DFT results

Compound; System; Theory; Remark; Formation energy in the Zn-rich limit (bulk Zn reference) [eV]; Dissolution energy with respect to a free Zn atom [eV]
single Zn interstitial in amorphous SiOₓ, x = 1.75; in charge state +2, EF = (E_VBM + E_CBM)/2, averaged over the most favourable site per cell; PBEsol on r2SCAN geometries; "not checked against measurements; the glass is a bond-switching model"; 4.14; 2.56